First-principles data

Formula	Case	Method	Remark	Result
zinc blende silicon carbide	point defect $\mathrm{B_{C}}$, 3C polytype, charge 0, spin 1/2, about C1 symmetry, nucleus: C with 4 Si at 1.89 to 1.91 Å, 3.04 Å from the atom with the most spin	HSE06 hybrid DFT	-	isotropic ¹³C hyperfine coupling a 14.0 MHz; axial ¹³C hyperfine coupling b (A∥ = a + 2b) 6.89 MHz; net spin on the atom (in its Voronoi cell) 0.064 electrons; net s spin on the atom (in its PAW sphere) 0.003 electrons; net p spin on the atom (in its PAW sphere) 0.037 electrons
cubic diamond (carbon)	$\mathrm{O_{C}}$–$\mathrm{V_{C}}$, charge -1, spin 3/2, about Cs symmetry, nucleus: C with 4 C at 1.54 to 1.55 Å, 6.1 Å from the atom with the most spin, mean of 2 alike	r2SCAN on HSE06 geometries	the ground state is unsure; in a test radical the isotropic part was over 25% off the all-electron value	isotropic ¹³C hyperfine coupling a 11.5 MHz; axial ¹³C hyperfine coupling b (A∥ = a + 2b) 1.43 MHz